Calculated properties

r2SCAN molecular dynamics predicts that a primary Ge recoil in cubic ordered Si0.5Ge0.5 (F-43m) (E_PKA = 11.9 eV, single run, coordination 4 Si, 144-atom box, 0 K, recoil angle ≈3° to [-1-1-1] and 3° to a PKA-to-neighbor bond vector, impact parameter b = 0.1 Å for Si 2.4 Å ahead) has a number of vacant Ge sites left of 0.00, a number of vacant Si sites left of 1, a number of atoms left out of place (interstitial, shifted or on another element's site) of 3, a number of atoms that took a like atom's site of 0.00 and a final distance of the struck atom from its site of 2.1 Å.